Calculations on TiVWMoS8 (Pmm2) with PET-MAD-S 1.6 (machine-learned potential) (remark: doubtful: it includes the strain energy of another functional's geometry) yield a ΔH_mix relative to V₂WMoS₈ (Pmm2) and Ti₂WMoS₈ (Pmm2) of 4.159 meV per atom.